Computed values

HSE gives an oxygen–titanium divacancy ($\mathrm{Va_{O}}$–$\mathrm{Va_{Ti}}$) in rutile (titania) (charge -1, spin 1/2, about C1 symmetry, nucleus: Ti with 6 O at 1.84 to 2.15 Å, 3.23 Å from the atom with the most spin) (remark: this charge is never the stable one) a ⁴⁷Ti principal hyperfine coupling constant (smallest in magnitude) of 0.40 MHz, a principal titanium-47 hyperfine parameter of intermediate magnitude of 0.72 MHz, a ⁴⁷Ti hyperfine matrix eigenvalue with the largest absolute value of 0.88 MHz and a core correction A$_{1c}$ to the isotropic ⁴⁷Ti HFCC of -0.06 MHz.